Al occupying Si sites at the (011) twin plane in C54 TiSi2, solute coverage 0.88 nm⁻², axes a < b < c
functional: r2SCAN meta-GGA
remark: not checked against measurements; the solute's site lies off the boundary plane
segregation energy at the most favourable site relative to the corresponding bulk TiSi2 site, negative if bound: 0.01 eV